DFT results

compound; symmetry; system; theory; remark; result
LiNbO3-type MgTiO3; -; V(Ti), growth conditions giving the lowest defect formation energy; r2SCAN with HSE06 band edges; further charges may be stable; "formation energy in the +4 charge state with the Fermi level at the valence band maximum 1.15 eV; formation energy in the +3 charge state with the Fermi level at the valence band maximum 2.04 eV; formation energy in the +2 charge state with the Fermi level at the valence band maximum 3.13 eV; formation energy in the +1 charge state with the Fermi level at the valence band maximum 4.18 eV; formation energy in the 0 charge state with the Fermi level at the valence band maximum 6.05 eV; formation energy in the -1 charge state with the Fermi level at the valence band maximum 8.63 eV"
O2RbSm; R-3m; magnesium atom occupying a samarium lattice site; r2SCAN with HSE06 band edges; "further charges may be stable; 4f levels left out"; "(0/-1) thermodynamic transition level above the valence band edge 1.27 eV; (0/-1) thermodynamic transition level below the conduction band edge 3.66 eV"
titanium tantalum carbide (Ti3TaC4); No. 65; V(C)[0], Wyckoff 4i, x = 0, y = 0.25, z = 0, carbon-rich growth; r2SCAN meta-GGA; -; energy of formation 0.7 eV
3R-CuInO2; -; -; r2SCAN with HSE06 band edges; only lower bounds; p-type limit of E_F − E_V -0.41 eV